DFT results

According to DFT (r2SCAN), orthorhombic Ga1 Pd8 Sb2 [Immm] has a reflectivity at 450 nm of 54 %, a reflectivity at 550 nm of 58 %, a reflectivity at 633 nm of 61 % and a reflectivity at 650 nm of 61 %.
At the DFT (r2SCAN) level, hexagonal Ge1 Ti2 [P$\bar{6}$2m] shows a reflectivity at 450 nm of 45 %, a reflectivity at 550 nm of 43 %, a reflectivity at 633 nm of 57 % and a reflectivity at 650 nm of 59 %.
According to DFT (r2SCAN), tetragonal Nb1 Pt6 Sc1 [P4/mmm] has a reflectivity at 450 nm of 62 %, a reflectivity at 550 nm of 61 %, a reflectivity at 633 nm of 60 % and a reflectivity at 650 nm of 60 %.
At the DFT (r2SCAN) level, orthorhombic In2 Rh1 Sc1 [Cmcm] shows a reflectivity at 450 nm of 56 %, a reflectivity at 550 nm of 55 %, a reflectivity at 633 nm of 54 % and a reflectivity at 650 nm of 55 %.
At the DFT (r2SCAN) level, HfFeIrSn [F-43m] shows a reflectivity at 450 nm of 44 %, a reflectivity at 550 nm of 39 %, a reflectivity at 633 nm of 41 % and a reflectivity at 650 nm of 42 %.
At the DFT (r2SCAN) level, Ca3Au7Si2 [P2/m] shows a reflectivity at 450 nm of 52 %, a reflectivity at 550 nm of 56 %, a reflectivity at 633 nm of 58 % and a reflectivity at 650 nm of 58 %.
At the DFT (r2SCAN) level, cubic Ca1 Sr3 [Pm$\bar{3}$m] shows a reflectivity at 450 nm of 58 %, a reflectivity at 550 nm of 75 %, a reflectivity at 633 nm of 75 % and a reflectivity at 650 nm of 75 %.
At the DFT (r2SCAN) level, hexagonal Al1 Ir1 Sc1 [P$\bar{6}$2m] shows a reflectivity at 450 nm of 54 %, a reflectivity at 550 nm of 51 %, a reflectivity at 633 nm of 53 % and a reflectivity at 650 nm of 53 %.
At the DFT (r2SCAN) level, tetragonal Ge1 Pd2 Si1 Sr1 [P4/nmm] shows a reflectivity at 450 nm of 53 %, a reflectivity at 550 nm of 68 %, a reflectivity at 633 nm of 72 % and a reflectivity at 650 nm of 73 %.
At the DFT (r2SCAN) level, tetragonal Au2 Ni1 Pd1 [P4/mmm] shows a reflectivity at 450 nm of 55 %, a reflectivity at 550 nm of 62 %, a reflectivity at 633 nm of 66 % and a reflectivity at 650 nm of 67 %.
At the r²SCAN+rVV10 level, monoclinic Bi2 La4 P1 Se1 [P2/m] shows a reflectivity at 450 nm of 36 %, a reflectivity at 550 nm of 34 %, a reflectivity at 633 nm of 31 % and a reflectivity at 650 nm of 31 %.
At the DFT (r2SCAN) level, hexagonal C2 Ga1 Mg1 Mn4 [P$\bar{6}$m2] shows a reflectivity at 450 nm of 48 %, a reflectivity at 550 nm of 50 %, a reflectivity at 633 nm of 49 % and a reflectivity at 650 nm of 49 %.
At the DFT (r2SCAN) level, orthorhombic Ca1 Cu1 Pd1 Y1 [Amm2] shows a reflectivity at 450 nm of 48 %, a reflectivity at 550 nm of 56 %, a reflectivity at 633 nm of 57 % and a reflectivity at 650 nm of 58 %.
At the DFT (r2SCAN) level, tetragonal Al2 Mg1 [I4$_{1}$/amd] shows a reflectivity at 450 nm of 88 %, a reflectivity at 550 nm of 87 %, a reflectivity at 633 nm of 85 % and a reflectivity at 650 nm of 84 %.
At the DFT (r2SCAN) level, hexagonal La1 Ni1 Sb1 [P6$_{3}$mc] shows a reflectivity at 450 nm of 34 %, a reflectivity at 550 nm of 42 %, a reflectivity at 633 nm of 46 % and a reflectivity at 650 nm of 47 %.
According to DFT (r2SCAN), cubic Nb2 Ta1 Zr1 [Fm$\bar{3}$m] has a reflectivity at 450 nm of 47 %, a reflectivity at 550 nm of 41 %, a reflectivity at 633 nm of 62 % and a reflectivity at 650 nm of 67 %.
At the DFT (r2SCAN) level, Au8ZnSn2 [C2/m] shows a reflectivity at 450 nm of 65 %, a reflectivity at 550 nm of 73 %, a reflectivity at 633 nm of 77 % and a reflectivity at 650 nm of 78 %.
At the DFT (r2SCAN) level, tetragonal Mg1 Zn1 Zr1 [I4mm] shows a reflectivity at 450 nm of 52 %, a reflectivity at 550 nm of 48 %, a reflectivity at 633 nm of 54 % and a reflectivity at 650 nm of 55 %.
At the DFT (r2SCAN) level, cubic Cu4 Ir1 Zr1 [F$\bar{4}$3m] shows a reflectivity at 450 nm of 57 %, a reflectivity at 550 nm of 53 %, a reflectivity at 633 nm of 47 % and a reflectivity at 650 nm of 46 %.
At the DFT (r2SCAN) level, FeCo3 [Fm-3m] shows a reflectivity at 450 nm of 50 %, a reflectivity at 550 nm of 57 %, a reflectivity at 633 nm of 55 % and a reflectivity at 650 nm of 54 %.
At the DFT (r2SCAN) level, tetragonal Ba1 Ga8 Pd4 [I4/mmm] shows a reflectivity at 450 nm of 59 %, a reflectivity at 550 nm of 62 %, a reflectivity at 633 nm of 61 % and a reflectivity at 650 nm of 61 %.
At the DFT (r2SCAN) level, orthorhombic Ca5 Sn1 [Cmmm] shows a reflectivity at 450 nm of 44 %, a reflectivity at 550 nm of 52 %, a reflectivity at 633 nm of 51 % and a reflectivity at 650 nm of 53 %.
According to DFT (r2SCAN), SrNi4Zn8 [I4/mmm] has a reflectivity at 450 nm of 56 %, a reflectivity at 550 nm of 57 %, a reflectivity at 633 nm of 55 % and a reflectivity at 650 nm of 55 %.
At the DFT (r2SCAN) level, Ti4VCo3 [Pmmm] shows a reflectivity at 450 nm of 55 %, a reflectivity at 550 nm of 52 %, a reflectivity at 633 nm of 51 % and a reflectivity at 650 nm of 51 %.
At the DFT (r2SCAN) level, tetragonal Ag1 Ge3 Pt4 Sr2 [P$\bar{4}$m2] shows a reflectivity at 450 nm of 44 %, a reflectivity at 550 nm of 53 %, a reflectivity at 633 nm of 57 % and a reflectivity at 650 nm of 59 %.
At the DFT (r2SCAN) level, rhombohedral Al1 Ga2 Mg1 Pt4 [R$\bar{3}$m] shows a reflectivity at 450 nm of 47 %, a reflectivity at 550 nm of 55 %, a reflectivity at 633 nm of 59 % and a reflectivity at 650 nm of 63 %.
At the DFT (r2SCAN) level, MgCrB4 [I-4m2] shows a reflectivity at 450 nm of 40 %, a reflectivity at 550 nm of 40 %, a reflectivity at 633 nm of 42 % and a reflectivity at 650 nm of 42 %.
At the DFT (r2SCAN) level, tetragonal Ga2 Pd3 [I4/mmm] shows a reflectivity at 450 nm of 39 %, a reflectivity at 550 nm of 50 %, a reflectivity at 633 nm of 67 % and a reflectivity at 650 nm of 69 %.
At the DFT (r2SCAN) level, monoclinic Au2 Nb4 Ta3 [C2/m] shows a reflectivity at 450 nm of 55 %, a reflectivity at 550 nm of 59 %, a reflectivity at 633 nm of 62 % and a reflectivity at 650 nm of 63 %.
According to DFT (r2SCAN), monoclinic Au2 Ca8 Pt1 [C2/m] has a reflectivity at 450 nm of 62 %, a reflectivity at 550 nm of 66 %, a reflectivity at 633 nm of 67 % and a reflectivity at 650 nm of 67 %.
At the DFT (r2SCAN) level, CoNiB2 [Amm2] shows a reflectivity at 450 nm of 48 %, a reflectivity at 550 nm of 55 %, a reflectivity at 633 nm of 54 % and a reflectivity at 650 nm of 54 %.
According to DFT (r2SCAN), CoNiIr [Imm2] has a reflectivity at 450 nm of 65 %, a reflectivity at 550 nm of 66 %, a reflectivity at 633 nm of 69 % and a reflectivity at 650 nm of 69 %.